DFT results

1. ZrSi3C4 [P3m1]: PBE effective mass of electrons 0.24 m_0
2. ordered Ti0.75Zr0.25O2 [Pmm2], keeping the Hf3ZrO8 lattice: r²SCAN+rVV10 (remark: doubtful) effective mass of electrons 1.03 m_0
3. Ba2HfZrO6 [Fm-3m]: PBE effective mass of electrons 0.49 m_0
4. ordered Sn0.25Si0.75O2 [C2/m], +1% (100) biaxial strain, out-of-plane dimension fixed: WC effective mass of electrons 0.36 m_0